Simulation summary

We ran DFT-PBE on TlAlBi$_{2}$ (P4/mmm, #123) and found that its formation energy is 0.2 eV per atom.
We ran MS2 on NbFeB (P$\bar{6}$2m, #189) (remark: doubtful: it includes the strain energy of another functional's geometry) and found that its formation energy is -0.5 eV per atom.
We ran PET-OMAD-S (machine-learned potential) on Pt$_{3}$Cd$_{3}$Ga$_{2}$ (Pmm2, #25) and found that its formation energy is -0.2 eV per atom.
When Hg2SeTe (R3m) is calculated with DFT-PBE (remark: doubtful: it includes the strain energy of another functional's geometry), the formation energy is -0.1 eV per atom.
When MoReS$_{4}$ (P$\bar{6}$m2, #187) is calculated with DFT-PBE (remark: doubtful: it includes the strain energy of another functional's geometry), the formation energy is -0.6 eV per atom.
When TaHf$_{7}$Si$_{8}$ (Pmmm, #47) is calculated with DFT-PBEsol, the formation energy is -0.5 eV per atom.
We ran PET-OMat-S (machine-learned potential) on CrBC (R$\bar{3}$m, #166) (remark: doubtful: it includes the strain energy of another functional's geometry) and found that its formation energy is 0.3 eV per atom.
When BaBi$_{3}$ (Pm$\bar{3}$m, #221) is calculated with DFT-PBEsol, the formation energy is -0.5 eV per atom.
When AIS (Aem2, #39) is calculated with DFT-r2SCAN, the formation energy is -0.5 eV per atom.
We ran rSCAN on MoIrGe$_{2}$ (P2$_{1}$, #4) and found that its formation energy is -0.2 eV per atom.
We ran DFT-PBE on RuCuAl$_{2}$ (P4/mmm, #123) and found that its formation energy is -0.5 eV per atom.
We ran MACE-MPA-0 (machine-learned potential) on C$_{2}$Si$_{3}$O$_{10}$ (C2, #5) and found that its formation energy is -2.1 eV per atom.
We ran PBEsol+D3(BJ) on ordered AlP$_{0.5}$Sb$_{0.5}$ (P$\bar{4}$m2, #115) and found that its formation energy is -0.2 eV per atom.
We ran PBE+D3 on gamma-germanium(IV) nitride (Fd$\bar{3}$m, #227) (remark: doubtful: it includes the strain energy of another functional's geometry) and found that its formation energy is -0.1 eV per atom. Experimentally, Ge3N4 (phase not stated) has a formation enthalpy of -65.3 kJ/mol (298 K).
We ran DFT-PBE on CaCo$_{4}$Ga$_{8}$ (I4/mmm, #139) and found that its formation energy is -0.3 eV per atom.
We ran DFT (LDA) on GeBiSb$_{3}$S$_{7}$ (P3m1, #156) and found that its formation energy is -0.4 eV per atom.
We ran SevenNet-0 (machine-learned potential) on PdNi3Ag2Sn2 (Pm) and found that its formation energy is -0.1 eV per atom.
When BST50 (P4/mmm, #123) is calculated with DFT-r2SCAN (remark: doubtful: it includes the strain energy of another functional's geometry), the formation energy is -3.5 eV per atom.
We ran PBE+U on EuCuZn$_{4}$ (Cmmm, #65) and found that its formation energy is -0.1 eV per atom.
We ran DFT (LDA) on Hf$_{2}$CrN$_{3}$ (C2/m, #12) (C2/m configuration) (remark: doubtful: it includes the strain energy of another functional's geometry) and found that its formation energy is -1.6 eV per atom.
We ran PET-OMAD-S+D3(BJ) (machine-learned potential) on ordered GaSe$_{0.75}$S$_{0.25}$ (P3m1, #156) and found that its formation energy is -0.6 eV per atom.
When RbHgSe (Cmcm, #63) is calculated with DFT-PBEsol (remark: doubtful: it includes the strain energy of another functional's geometry), the formation energy is -0.4 eV per atom.
We ran DFT-PBE on IrCoNiSi6 (P3m1) (remark: doubtful: it includes the strain energy of another functional's geometry) and found that its formation energy is -0.4 eV per atom.
When Li$_{2}$TaNbO$_{6}$ (R$\bar{3}$, #148) is calculated with DFT-r2SCAN (remark: doubtful: it includes the strain energy of another functional's geometry), the formation energy is -2.9 eV per atom.
We ran DFT-PBE on K2ReCl3Br3 (R3m) and found that its formation energy is -1.2 eV per atom.
When tetragonal AlBa2NbSe6 (P4/mmm, No. 123) is calculated with PW91 (remark: doubtful: it includes the strain energy of another functional's geometry), the formation energy is -1.2 eV per atom.
We ran DFT-PBE on Sr4AlTaO8 (C2/m) and found that its formation energy is -3.0 eV per atom.
We ran revPBE on Al$_{2}$B$_{4}$N$_{5}$P (Amm2, #38) (remark: doubtful: it includes the strain energy of another functional's geometry) and found that its formation energy is -0.4 eV per atom.
We ran PBE+D3 on InGa2Al3N6 (P31m) and found that its formation energy is -0.9 eV per atom.
We ran revPBE+D3(BJ) on GeHg$_{2}$SnO$_{5}$ (P3m1, #156) (remark: doubtful: it includes the strain energy of another functional's geometry) and found that its formation energy is -0.8 eV per atom.
When Zr$_{3}$Co$_{3}$Ge$_{2}$Si (P$\bar{6}$, #174) is calculated with DFT-PBEsol, the formation energy is -0.8 eV per atom.
When Zr$_{2}$TaMoSi$_{4}$ (Pmm2, #25) is calculated with AM05 (remark: doubtful: it includes the strain energy of another functional's geometry), the formation energy is -0.5 eV per atom.